Calculated properties

tetragonal CoNi₃ intermetallic (P4/mmm, tetragonal) by r²SCAN => calculated bandgap 0.0 eV
Ir₈Rh intermetallic, slab model of the (100) surface, about 8 Å thick ({110} on the underlying cubic axes), with Co for the outermost Ir by PBEsol+DMFT => calculated bandgap 0.0 eV
tetragonal In₄BiSb₃ (indium bismuth antimonide) (I4mm, tetragonal) by HSE => calculated bandgap 0.0 eV
monoclinic Ga₆P₅Sb (010) surface (Cm, monoclinic), 17.6 Å film by HSE => calculated bandgap 0.9 eV
monoclinic LaZnIn intermetallic (C2/m, monoclinic) by r2SCAN+D3(BJ) => calculated bandgap 0.0 eV
orthorhombic Sc₃Rh intermetallic (Pnma, orthorhombic), (010) facet, 12.6 Å film by HSE => calculated bandgap 0.0 eV; vs experiment: bulk Sc3Rh (phase not stated): band gap = 0 eV (a metal, no gap)
tetragonal HfTa₂Si₂ (hafnium tantalum silicide) (P4/mbm, tetragonal) by AM05 => calculated bandgap 0.0 eV
monoclinic MgCd₃Zn₂Se₆ (magnesium cadmium zinc selenide) (Cm, monoclinic) by r2SCANh => calculated bandgap 2.0 eV
orthorhombic TaIr₅ intermetallic (Cmmm, orthorhombic), (100) facet, 7.7 Å film by HSE12s => calculated bandgap 0.0 eV
tetragonal Ti₂InAl intermetallic (P4/mmm, tetragonal) by r²SCAN => calculated bandgap 0.0 eV
Ir2MnTe6, (010) film, about 8 Å thick (on the ordered crystal's own axes) by r²SCAN => calculated bandgap 0.0 eV
rhombohedral SSe₂Y₂ (R3m, rhombohedral) by evGW0@r2SCAN => calculated bandgap 3.3 eV
trigonal SrCa₂O₃ (strontium calcium oxide) (P-3m1, trigonal), (10-10) facet, 6.0 Å film by HSE => calculated bandgap 1.5 eV
orthorhombic O₂Te (010) surface (Fdd2, orthorhombic), 13.2 Å film by r²SCAN => calculated bandgap 3.6 eV; vs experiment: bulk O2Te (α, P41212): optical gap = 3.75 eV
Cs4RhO4 (C2/m) by M06-SX => calculated bandgap 2.9 eV
orthorhombic Pd₂Pb intermetallic (Pnma, orthorhombic) by GGA-PBEsol => calculated bandgap 0.0 eV
tetragonal TiTaGe (titanium tantalum germanide) (I4/mmm, tetragonal) by LDA => calculated bandgap 0.0 eV
monoclinic Hf₂Mo₂C₃ (hafnium molybdenum carbide) (C2/m, monoclinic), (001) facet, 15.6 Å film by HSE12s => calculated bandgap 0.0 eV
orthorhombic Ca₃Ga₃Hf₂Ir₃Ti (Imm2, orthorhombic) by HSE => calculated bandgap 1.3 eV
monoclinic Hf₂S₄Te₂V (C2/m, monoclinic) by r2SCAN+D3(BJ) => calculated bandgap 0.0 eV
RuZn3Cd3 (C2/m) by r²SCAN => calculated bandgap 0.0 eV
monoclinic Rb₄Au₂O (rubidium gold oxide) (C2/m, monoclinic), (010) facet, 10.8 Å film by HSE => calculated bandgap 1.6 eV
Sr2CuGe2O7 (P-421m), (100) surface, 4.1 Å film by HSE => calculated bandgap 3.5 eV
GeS2 (Fdd2), (100) surface, 9.2 Å film by N12-SX => calculated bandgap 2.5 eV; vs experiment: bulk GeS2 (phase not stated): band gap = 3.4 eV